Computed values

r2SCAN+rVV10 gives adsorption system of GeH4 on hydroxylated Y2O3(111) (bixbyite), 3.1 bridging OH nm^-2 (coverage 0.52 × 10¹⁴ cm⁻², molecular state) a shortest H(adsorbate)-Y(surface) bond length of 2.73 Å and a largest-magnitude change in Ge-H bond length on adsorption (signed) of 0.006 Å.